Computed values

a pair of neutral Rb and I atoms in vacuum (lowest-lying state found, taken as positive with the positive pole at I) was studied in scalar-relativistic r²SCAN, where its dipole moment (0.7 Å apart) equals -2.28 D, its dipole moment (0.8 Å apart) equals -1.89 D, its dipole moment (0.9 Å apart) equals -1.88 D, its dipole moment (1 Å apart) equals -2.04 D, its dipole moment (1.1 Å apart) equals -2.10 D and its dipole moment (1.2 Å apart) equals 0.17 D. Within PBE0-D3(BJ), gaseous BH2(NEt2) is found to have a dipole moment of 2.06 D, a HOMO energy of -7.33 eV, a theoretical HOMO-LUMO gap of 7.13 eV, a zero-point energy of 425.1 kJ/mol, a standard entropy at 298 K of 354 J/(mol K) and a harmonic wavenumber of the strongest infrared band of 2640 cm-1. Within ωB97M-V without VV10//ωB97X-D3(BJ), gaseous PbH (name: lead monohydride) is found to have a dipole moment of 1.06 D. gaseous [GaI3]2 (name: gallium triiodide dimer) was studied in ωB97M-V without VV10//ωB97X-D3(BJ), where its dipole moment equals 0.75 D. gaseous PCl2(NEt2) (name: dichloro(diethylamino)phosphine) was studied in ωB97M-V without VV10//ωB97X-D3(BJ), where its dipole moment equals 3.44 D. Within ωB97M-V without VV10//ωB97X-D3(BJ), gaseous Si(NH2)2 (name: diamidosilicon) is found to have a dipole moment of 2.02 D. a pair of neutral Te and Re atoms in vacuum (lowest-lying state found, taken as positive with the positive pole at Re) was studied in scalar-relativistic r²SCAN, where its dipole moment (0.4 Å apart) equals 2.02 D, its dipole moment (0.45 Å apart) equals 2.12 D, its dipole moment (0.5 Å apart) equals 4.04 D, its dipole moment (0.6 Å apart) equals -0.79 D, its dipole moment (0.7 Å apart) equals -4.14 D and its dipole moment (0.8 Å apart) equals -3.69 D. gaseous InCl2(NiPr2) was studied in PBE0-D3(BJ), where its dipole moment equals 4.14 D, its HOMO energy equals -6.61 eV, its theoretical HOMO-LUMO gap equals 4.81 eV, its zero-point energy equals 515.9 kJ/mol, its standard entropy at 298 K equals 513 J/(mol K) and its harmonic wavenumber of the strongest infrared band equals 3121 cm-1.